Computed values

formula  symmetry  functional  result
Sn2ClF3  P2_13, no. 198  G0W0 with the Bethe-Salpeter equation (from r2SCAN)  energy of the lowest-lying direct excitonic state at the G₀W₀+BSE level 5.20 eV
quartz-type BPO4  -  G0W0 with the Bethe-Salpeter equation (from r2SCAN)  energy of the lowest-lying direct excitonic state at the G₀W₀+BSE level 10.35 eV; calculated binding energy of the exciton associated with the optical gap 1.03 eV
Li2SiO3  Cmc2_1, no. 36  G0W0 with the Bethe-Salpeter equation (from r2SCAN)  energy of the lowest-lying direct excitonic state at the G₀W₀+BSE level 8.12 eV; calculated binding energy of the exciton associated with the optical gap 1.22 eV